PBEsol gives the (100) surface of In5As2Sb3 in Imm2 (9.0 Å film) a valence band maximum below the vacuum level of 4.7 eV.
r²SCAN+rVV10 gives a sheet of TaWReS6 a valence band maximum below the vacuum level of 5.9 eV.
r²SCAN+rVV10 gives Tl3ClBr2(100) surface in Immm (11.5 Å film) a valence band maximum below the vacuum level of 5.4 eV.
r²SCAN+D3(BJ) predicts that hexagonal Y2O3(10-11) surface in P-3m1 (22.1 Å film) has a valence band maximum below the vacuum level of 1.9 eV.